Simulation summary

| Compound | Symmetry | System | Functional | Remark | Result |
|---|---|---|---|---|---|
| Au2Th | P6/mmm | - | r2SCAN meta-GGA | - | abs(CQ) for Au 570 MHz; highest Au NQR frequency 285 MHz |
| MnMgLa2Sr2O8 | C2/m | - | r2SCAN meta-GGA | - | TMF 155 K; θCW -173 K; magnon bandwidth W 26 meV; maximum spin wave speed c_max 11 km s⁻¹ |
| AuTiHf2N | P4/mmm | - | r2SCAN meta-GGA | - | electric field gradient Vzz at Au -6.98 ×10²¹ V/m²; electric field gradient asymmetry η at the gold nucleus 0.14; abs(CQ) for Au 92.3 MHz; highest Au NQR frequency 46.3 MHz |
| SrTaSbO6 | P-31c | - | r2SCAN meta-GGA | - | polaron mass for electrons 2.6 m₀ |
| amorphous ZnSnO3 | - | interstitial Co, mean over sites | HSE06 hybrid DFT | this method missed its lab check; a learned potential made the glass; often inside a band | vertical charge transition level above the VBM, charge +2 to +3 -0.14 eV; vertical (Franck–Condon) +2 → +3 transition level below the CBM 2.64 eV |
| rhombohedral perovskite lanthanum aluminium oxide | - | N(O)-F(O) pair | PBE0 | - | (5+/4+) level relative to the valence band maximum 1.06 eV; (+/0) level relative to the valence band maximum 2.27 eV |
| AuCu2Rh | P4/mmm | Au-197 Mossbauer data | r2SCAN meta-GGA | - | Au quadrupole splitting -1.40 mm/s; electric field gradient Vzz at Au -13.2 ×10²¹ V/m²; electric field gradient asymmetry η at the gold nucleus 0.00 |
| Zn4AuNb | P6/mmm | - | r2SCAN meta-GGA | - | abs(CQ) for Au 363 MHz; highest Au NQR frequency 182 MHz |